Simulation summary

clean Cu(100) surface, surface Cu atom (bonded to 8 Cu, and to Br of the adsorbate; level with the adsorbate-free surface's top heavy atom; one of 4 alike) beside reacted HBr (split into Br (on Cu) and H (on Cu)), coverage 0.99 per nm² by PBEsol ΔSCF on r2SCAN+rVV10 geometries (remark: other products may be lower) => Cu 2p3/2 BE (vs. EF, one-point calibration to experiment) 932.54 eV, ΔEB(Cu 2p3/2) relative to the substrate line -0.27 eV
pristine Cu2O (111) facet, surface Cu atom (bonded to O and H, and to C of the adsorbate; 0.7 Å below the adsorbate-free surface's top heavy atom) beside reacted SiH2(NHtBu)2 (split into C8H21N2Si (on Cu and O) and OH (with O from the slab, with no bond to the surface)), coverage 0.81 per nm² by HSE06 ΔSCF on r2SCAN+rVV10 geometries (remark: its lab check passed, but had no case like this; another termination may be more stable; the surface is metastable, as it has a lower form; includes a rearrangement of the slab; its calibration, in a metal, may not carry over; other products may be lower; less sure for a transition metal in a compound) => BE(Cu 2p3/2) relative to E_vac of the surface prior to adsorption (single-line experimental calibration) 937.82 eV